[PBEsol] ZnHfN2 [R-3m] (remark: doubtful: two programs disagree under PBEsol): static dielectric constant = 27.6